At the r²SCAN level, trigonal PdRhBa6 (P-31c, trigonal) shows a states at the Fermi level per eV per atom of its element (Ba 5d) of 0.62, a states at the Fermi level per eV per atom of its element (Rh 4d) of 0.11 and a states at the Fermi level per eV per atom of its element (Pd 4d) of 0.040.

At the r²SCAN level, tetragonal Zn2Mg9Sr (I41/amd, tetragonal) shows a states at the Fermi level per eV per atom of its element (Sr 4d) of 0.76 and a states at the Fermi level per eV per atom of its element (Zn 3d) of 0.003.

According to r²SCAN, orthorhombic SnRh2Sr6 (Immm, orthorhombic) has a states at the Fermi level per eV per atom of its element (Sr 4d) of 0.24, a states at the Fermi level per eV per atom of its element (Rh 4d) of 0.22, a states at the Fermi level per eV per atom of its element (Sn 5s) of 0.015 and a states at the Fermi level per eV per atom of its element (Sn 5p) of 0.28.

At the r²SCAN level, rhombohedral Al4Cu2NiLa (R-3m, rhombohedral) shows a states at the Fermi level per eV per atom of its element (La 5d) of 0.73, a states at the Fermi level per eV per atom of its element (La 4f) of 0.085, a states at the Fermi level per eV per atom of its element (Ni 3d) of 0.38, a states at the Fermi level per eV per atom of its element (Cu 3d) of 0.076 and a states at the Fermi level per eV per atom of its element (Al 3p) of 0.30.

At the r²SCAN level, orthorhombic Zn9Pt2Sc3 (Immm, orthorhombic) shows a states at the Fermi level per eV per atom of its element (Sc 3d) of 1.09, a states at the Fermi level per eV per atom of its element (Pt 5d) of 0.17 and a states at the Fermi level per eV per atom of its element (Zn 3d) of 0.010.

At the r²SCAN level, Co7B3 (P63mc) shows a states at the Fermi level per eV per atom of its element (Co 3d) of 0.61 and a states at the Fermi level per eV per atom of its element (B 2p) of 0.14.

According to r²SCAN, trigonal Zn6PtSr2 (P-3m1, trigonal) has a states at the Fermi level per eV per atom of its element (Sr 4d) of 0.61, a states at the Fermi level per eV per atom of its element (Pt 5d) of 0.18 and a states at the Fermi level per eV per atom of its element (Zn 3d) of 0.007.

According to r²SCAN, tetragonal AlPt15Mn4 (P4/mmm, tetragonal) has a states at the Fermi level per eV per atom of its element (Mn 3d) of 0.21, a states at the Fermi level per eV per atom of its element (Pt 5d) of 0.80 and a states at the Fermi level per eV per atom of its element (Al 3p) of 0.11.

According to r²SCAN+rVV10, Na3LiU2Se6 (C2/m) has a states at the Fermi level per eV per atom of its element (U 6d) of 0.059, a states at the Fermi level per eV per atom of its element (U 5f) of 0.91 and a states at the Fermi level per eV per atom of its element (Se 4p) of 0.044.

At the r²SCAN level, tetragonal CuPt4Pd4 (I4/mmm, tetragonal) shows a states at the Fermi level per eV per atom of its element (Pd 4d) of 1.23, a states at the Fermi level per eV per atom of its element (Pt 5d) of 1.72 and a states at the Fermi level per eV per atom of its element (Cu 3d) of 0.49.

According to r²SCAN, tetragonal Au4Hf3 (I4/mmm, tetragonal) has a states at the Fermi level per eV per atom of its element (Hf 5d) of 0.51 and a states at the Fermi level per eV per atom of its element (Au 5d) of 0.048.

According to r²SCAN, tetragonal ZnCo2Fe (P4/mmm, tetragonal) has a states at the Fermi level per eV per atom of its element (Fe 3d) of 0.12, a states at the Fermi level per eV per atom of its element (Co 3d) of 0.54 and a states at the Fermi level per eV per atom of its element (Zn 3d) of 0.020.